BiInO3 in Pnma, (100) surface, ending in 2 O over BiO, from the bulk band edges | r2SCAN meta-GGA | CBM depth below vacuum 3.13 eV